Within rev-vdW-DF2//r2SCAN+rVV10, the reaction Ru(EtCp)2 → C14H17Ru* + H* (by C-H scission; Ru(EtCp)2 = bis(ethylcyclopentadienyl)ruthenium) at a full inhibitor layer of trimethoxy(propyl)silane (bound by Si(nPr)(OMe)3 → SiC6H15O3* + ½ H2; 1.9 per nm²) on bare Ru(0001) (1.57 nm² cell) (remark: not checked against measurements; an unconfirmed saddle) is found to have a ΔE‡ relative to the separated reactants of 1.37 eV, an activation energy Ea referenced to the adsorbed state of 2.12 eV and a shift of the transition-state energy by the inhibitor, inhibited less uninhibited surface, each at its best site of 3.21 eV.

Within optB88-vdW//r2SCAN+rVV10, the reaction [C4H9O3P]H* + Ru(EtCp)2 → [C4H9O3P]Ru(EtCp)* + EtCpH (Ru(EtCp)2 = bis(ethylcyclopentadienyl)ruthenium) at a full inhibitor layer of butylphosphonic acid (bound by BuPO3H2 → PC4H10O3* + ½ H2; 5.9 per nm²), less one molecule per cell, on bare Mo(110) (1.54 nm² cell) (remark: not checked against measurements; from a constrained structure, not a true saddle; the reference layer relaxed to a lower form) is found to have a ΔE‡ relative to the separated reactants of 6.06 eV and an activation energy Ea referenced to the adsorbed state of 6.92 eV.

Within PBE0-D3(BJ) on r2SCAN+rVV10 geometries, the reaction Si-H + HF → Si-F + H2 of one molecule with one Si-H bond in amorphous Si46N32C26H28 (SiCN:H, [H] = 21 at.%) (lowest located in a site search for this bond type) (remark: barely checked against measurements; the glass is a bond-switching model; this glass's gap and easiest reactions may be those of defects; probably about 0.2 eV too low, to judge by coupled cluster on molecules; a higher saddle may lie on the way) is found to have a barrier height ΔE‡ relative to the infinitely separated molecule and glass of 0.42 eV.

The reaction [C2H3O2]H* + Ru(EtCp)2 → [C2H3O2]Ru(EtCp)* + EtCpH (Ru(EtCp)2 = bis(ethylcyclopentadienyl)ruthenium) at a full inhibitor layer of acetic acid (bound by AcOH + OH* → C2H3O2* + H2O; 3.9 per nm²), less one molecule per cell, on a-Ta2O5 with an OH site density of 4.7 sites/nm² (supercell area of 1.27 nm²) was studied in HSE06-D3(BJ)//r2SCAN+rVV10 (remark: not checked against measurements; from a constrained structure, not a true saddle; one patch of a glass that a learned potential made; the slab has a lower form), where its ΔE‡ relative to the separated reactants equals 1.08 eV and its activation energy Ea referenced to the adsorbed state equals 2.69 eV.